DFT results

1. Cu3Se2O6Cl2 [#2]: r²SCAN C45 0.1 GPa, C46 1.3 GPa, C56 -0.4 GPa
2. SnAu2La [#194]: r²SCAN C11 124 GPa, C12 84.5 GPa, C13 66.1 GPa, C33 97.3 GPa, C44 33.1 GPa